A neutral nickel interstitial in InAuNi₂Sb (P3m1, no. 156) (supercell of 45 atoms) was studied in DFT-PBEsol, where its mean density of states in a window of roughly ±0.4 eV centred on EF equals 0.452 states/eV per atom.

Within DFT (r2SCAN), the Ga₂NbZr₃C₂ (112̄0) surface (P3m1, no. 156) (8.1 Å thin film) is found to have a work function of 2.98 eV.

ordered Si₀.₅Ge₁.₅C₃ (Cm, no. 8) was studied in GFN1-xTB (tight binding), where its average volume per atom equals 10.8 Å^3/atom.

Within DFT (r2SCAN), HgPb₃SnSe₅ (Cm, no. 8) is found to have a crystal density of 7.853 g/cm^3, a lattice parameter b of 4.255 angstrom, a cell length c of 10.51 angstrom and a mean bond length at the Pb site for 6-fold coordination of 3.083 angstrom.

Within DFT (LDA), the AgMgF₄ (001) surface (P2₁/c, no. 14) (13.5 Å thin film) is found to have a calculated band-gap energy of 0.00 eV.

Gadolinium at the lanthanum position in RhLaBN (P4/nmm, no. 129) (site fraction 1/8) was studied in PET-OMat-S (machine-learned potential), where its substitution energy E_sub equals -0.01 eV.

Silver at the aluminum position in purple plague (Al₂Au) (Fm3̄m, no. 225) (site fraction 1/32) was studied in DFT-PBEsol (remark: doubtful), where its substitution energy E_sub equals 0.96 eV.

the InKGe₂O₆ (001) surface (C2/c, no. 15) (5.4 Å thin film) was studied in hybrid DFT (HSE06), where its electron affinity χ equals 4.21 eV.